Calculated properties

Q: What does transition-state theory on r2SCAN+rVV10 give for an isolated Cu adatom at an Ni-alloyed A-type step edge on Cu(111) (Ni in alternate edge sites) (remark: this method missed its lab check on barriers; the added element's arrangement is assumed)?
A: The rate constant k(25 °C) per path for hops along the step's lower edge is 370000 s⁻¹, the rate constant k(100 °C) per path for hops along the step's lower edge is 9.6e+06 s⁻¹, the rate constant k(250 °C) per path for hops along the step's lower edge is 4e+08 s⁻¹ and the rate constant k(400 °C) per path for hops along the step's lower edge is 3.1e+09 s⁻¹.

Q: What does transition-state theory on RPBE with PBEsol's prefactor give for an isolated Rh adatom at an Cu-alloyed A-type step edge on Rh(111) (Cu in alternate edge sites) (remark: the same calculation in r2SCAN+rVV10 missed its lab check on barriers; the added element's arrangement is assumed)?
A: The rate constant k(25 °C) per path for hops along the step's lower edge is 0.83 s⁻¹, the rate constant k(100 °C) per path for hops along the step's lower edge is 310 s⁻¹, the rate constant k(250 °C) per path for hops along the step's lower edge is 260000 s⁻¹ and the rate constant k(400 °C) per path for hops along the step's lower edge is 1.1e+07 s⁻¹.

Task: estimate the transition-state theory on r2SCAN+rVV10 result for an isolated Ir adatom at an Zn-alloyed A-type step edge on Ir(111) (Zn in alternate edge sites) (remark: this method missed its lab check on barriers; the adatom is metastable, as it's lower once it enters or rearranges the surface; the added element's arrangement is assumed).
Answer: rate constant k(25 °C) per path for hops along the step's lower edge 6.6e-12 s⁻¹, rate constant k(100 °C) per path for hops along the step's lower edge 4e-07 s⁻¹, rate constant k(250 °C) per path for hops along the step's lower edge 0.12 s⁻¹ and rate constant k(400 °C) per path for hops along the step's lower edge 120 s⁻¹

Q: What does transition-state theory on r2SCAN+rVV10 give for a single Ag adatom at a close-packed step of Mo(110) (remark: this method missed its lab check on barriers; the slab's magnetism may be an artefact)?
A: The rate constant k(25 °C) per path for hops along the step's lower edge is 2.5e+08 s⁻¹, the rate constant k(100 °C) per path for hops along the step's lower edge is 1.4e+09 s⁻¹, the rate constant k(250 °C) per path for hops along the step's lower edge is 9.6e+09 s⁻¹ and the rate constant k(400 °C) per path for hops along the step's lower edge is 2.8e+10 s⁻¹.

Task: estimate the transition-state theory on RPBE with PBEsol's prefactor result for a lone Ru adatom at an A step (square microfacet) of Ru(0001), with Mg at every third step-edge site (remark: the same calculation in r2SCAN+rVV10 missed its lab check on barriers; the adatom is metastable, as it's lower once it enters or rearranges the surface; the added element's arrangement is assumed).
Answer: rate constant k(25 °C) per path for hops along the step's lower edge 1.7e-13 s⁻¹, rate constant k(100 °C) per path for hops along the step's lower edge 2.2e-08 s⁻¹, rate constant k(250 °C) per path for hops along the step's lower edge 0.016 s⁻¹ and rate constant k(400 °C) per path for hops along the step's lower edge 28 s⁻¹